DFT results

At the MACE-MPA-0 (machine-learned potential) level, Ir3Mg4Pt4RhZn4 (#215) shows a volume of 14.7 Å³/atom.